Computed values

rev-vdW-DF2 predicts that the reaction CCHCHCH(C)O* → CCHCHCHO* + C* on Ru(10-11) has a C–C distance at the transition state (breaking bond) of 2.15 angstrom, an imaginary frequency of the transition state (magnitude, rigid slab) of 358 cm^-1, a Q_ads^TS (Bader, net) of -1.45 e and a ZPE difference between transition state and initial state of -0.04 eV.